DFT results

[DFT-r2SCAN] (01-14)-oriented Fe2Pd3CuAl6 surface (P-3m1): electron work function = 4.77 eV
[r2SCAN+rVV10] NiAlSb (Pmma), nonmagnetic calculation: mean atomic volume = 17.6 Å³/atom
[DFT-r2SCAN] WMnIr2 (Pmm2): shear modulus of elasticity = 126 GPa, E = 327 GPa
[DFT-r2SCAN] (1 0 2)-oriented Co5SiB2 surface (I4/mcm): electron work function = 4.86 eV
[DFT-r2SCAN] VTcO4 (I4_1md): formation energy from the elements = -2.17 eV per atom
[a test of r2SCAN+U's magnetic order (no splitting calculated)] Magnéli phase V4O7 (remark: not an altermagnet): mean AM spin splitting at the HSE06 level = 0.000 eV
[DFT-r2SCAN] YThCo2 (I41md): largest atomic magnetic moment = 1.51 μB, saturation magnetisation μ_0M_s = 0.00 T, abs(P(E_F)) = 0.00 %, energy of the lowest non-ferromagnetic order relative to the ferromagnetic state = -29 meV per magnetic atom
[r2SCAN+rVV10] KHgSn (C2/m), (10-1) surface: electron work function = 2.25 eV
[r2SCAN+rVV10] NiAlAsSe (Pca2_1): magnetic moment per atom = 0.00 μ_B/atom
[DFT-r2SCAN] MnRhB (Pnma): largest atomic magnetic moment = 3.63 μB, saturation magnetisation μ_0M_s = 0.00 T, abs(P(E_F)) = 0.00 %, energy of the lowest non-ferromagnetic order relative to the ferromagnetic state = -144 meV per magnetic atom
[DFT-r2SCAN] (1 0 -1)-oriented K5SiP3 surface (P2_1/c): surface energy γ = 0.24 J m-2
[DFT-HSE06] ordered KGa0.5Al0.5S2 (I-4): calculated direct gap E_g^dir = 4.28 eV